We ran DFT-LDA on a tellurium-on-arsenic substitution in tetragonal InGa$_2$P$_2$As (space group No. 119) (1 in 5) and found that its calculated gap between filled and empty levels is 0.000 eV.

We ran GGA-PBEsol on a (11$\bar{2}$0) slab of trigonal In$_3$NPAs (space group No. 156) (6.0 Å film) and found that its mean distance to the nearest neighbour is 2.340 Å, its distance between the film's outermost nuclei is 4.910 Å and its shortest distance between two atoms is 2.078 Å.